{"formula": "Pd6Cu2Ge", "sg": "C2/m", "case": "Ga replacing Ge (Ga_Ge), 1 in 4", "xc": "HSE06", "average DOS within approximately ±0.4 eV of the Fermi level [states/eV per atom]": 0.304}
{"formula": "TaAl7", "sg": "Fm-3m", "xc": "HSE06", "average DOS within approximately ±0.4 eV of the Fermi level [states/eV per atom]": 0.522}